Simulation summary

Ta$_{4}$Pt$_{5}$Ge$_{5}$ [I$\bar{4}$], temperature: 900, doping: 20; DFT-r2SCAN; complexity factor (n-type, 10²⁰ carriers/cm³, 900 K): 1.0; peak σS² along the most favorable axis relative to σS² along the least favorable axis at equal n-type doping (900 K): 3.7; complexity factor (p-type, 10²⁰ carriers/cm³, 900 K): 0.5; p-type power factor anisotropy at 900 K (best-axis peak over worst-axis value at the same doping): 2.6